Computed values

r2SCAN-D4//ωB97X-D3(BJ) predicts that the gas-phase dissociative electron attachment e⁻ + IrCp(N2) → Ir(N2)⁻ + Cp (remark: not checked against measurements; a ground state's spin is unsure) has a thermochemical onset at 0 K of 2.23 eV.
PBE0-D3(BJ)//ωB97X-D3(BJ) predicts that the gas-phase dissociative ionization e⁻ + BMe(OH)2 → BMe(OH) + OH⁺ + 2 e⁻ (remark: not checked against measurements) has a thermochemical onset at 0 K of 19.09 eV.
r2SCAN-D4//ωB97X-D3(BJ) predicts that the process SiHClI2(g) + e⁻ → SiHI2(g) + Cl⁺(g) + 2e⁻ (remark: not checked against measurements) has a thermochemical onset at 0 K of 17.36 eV.
B2GP-PLYP-D3(BJ)//ωB97X-D3(BJ) gives gas-phase negative ion formation via e⁻ + GeOBr2 → GeOBr⁻ + Br (remark: not checked against measurements) a thermochemical onset at 0 K of -0.79 eV.